Calculated properties

With PBEsol, we obtain for ReUB3 [P63/mmc, hexagonal] (under uniaxial strain of +2.4% in the [11-20] direction, other dimensions fixed) a lowest zone-centre optic mode frequency (negative when imaginary) of 121.0 1/cm.

With PBEsol, we obtain for Cs3VTe4 [I-43m] a lowest zone-centre optic mode frequency (negative when imaginary) of 29.10 1/cm and a signed birefringence (nε − nω) of 0.000.